trigonal InAl2AsSb2 (No. 156), (11-20) surface plane, thickness t = 6.6 Å / DFT (PBE) / ionization potential: 4.94 eV
cubic HfTa3C4 (No. 221), neutral missing C atom (v_C) (next to 2 Hf and 4 Ta), pure-element reservoirs, 32-atom supercell / DFT (PBE) / formation enthalpy: 0.75 eV
rutile GeO2, (100) surface plane, thickness t = 4.4 Å / PET-MAD-S 1.6+D3(BJ) (machine-learned potential) / specific surface energy: 1.30 J/m²
half-Heusler NbFeSb, (110) surface plane, thickness t = 4.2 Å / DFT (PBE) (remark: doubtful) / specific surface energy: 1.80 J/m²
orthorhombic Hf4ZrCN4 (No. 44) / rev-vdW-DF2 / theoretical VBM–CBM gap: 0.00 eV
In2GaP3 (I-4m2), (100) surface, 10.1 Å film / PBEsol+D3(BJ) (remark: doubtful: it includes the strain energy of another functional's geometry) / specific surface energy: 1.03 J/m²
orthorhombic Sr7CaIn2Bi2 (No. 42) / DFT (r2SCAN) / average distance d_avg from Sr to the 12 nearest atoms: 3.925 angstrom
monoclinic TaNb2C3 (No. 10), neutral H at an interstitial site (H_i), 24-atom supercell / DFT (r2SCAN) / N(E) within ~0.4 eV of EF: 0.293 states/eV per atom
rhombohedral GaAlO3 (No. 161), (11-20) surface plane, thickness t = 4.9 Å / DFT (PBE) / specific surface energy: 1.48 J/m²
Li2MgCd (Fm-3m), (110) surface, 7.1 Å film / DFT (PBE) (remark: doubtful) / N(E) within ~0.2 eV of EF: 0.475 states/eV per atom
4H-SiC, (10-10) surface plane, H-terminated 5.3 Å slab / PET-MAD-S 1.6+D3(BJ) (machine-learned potential) / excess energy per unit surface area vs. the bulk and free H2 molecules: 0.282 J/m²
CsGaS2-mC16, (001) surface plane, thickness t = 11.0 Å / DFT (PBEsol) / EA: 2.21 eV
MgHg3Ge2Se8 (C2) / DFT (PBE) / E_f: -0.37 eV per atom
TiSiC2 (P3m1), As substituting for C (next to 1 Si and 3 Ti), under -1.5% of biaxial strain in the (0001) plane (on the ordered crystal's own axes), 1 in 16 / DFT (PBEsol) (remark: doubtful: the moment doesn't fit the electron count, so bands are partly filled on this k-mesh) / total spin magnetic moment of the cell: 0.809 μB / largest single-site spin moment (m_max): 0.098 μB
orthorhombic ZrTiSi4 (No. 38), neutral missing Si atom (v_Si) (site 3 of 4), 54-atom supercell / DFT (r2SCAN) / N(E) within ~0.4 eV of EF: 0.248 states/eV per atom
hcp Al, substitutional Mg impurity (Mg_Al), 1-in-48 replacement / DFT-LDA (remark: doubtful: it includes the strain energy of another functional's geometry) / substitution energy: 0.13 eV